- the reaction Hf(NH)F3* → HfF3* + NH* on Hf/N-terminated HfN(100): RPBE//rev-vdW-DF2 (remark: this method puts whole depositions too far uphill) reaction energy with each species adsorbed separately 1.47 eV
- H2O* → OH* + H* on acac-precovered Ir(211) (1.6 acac/nm²), 1.82 nm² cell, acac: acetylacetonate: rev-vdW-DF2 (remark: not checked against measurements; the layer rearranges into a lower form than its reference; the layer has a lower arrangement that the search missed; the search may have missed a lower arrangement of the layer) reaction energy with each species adsorbed separately -0.52 eV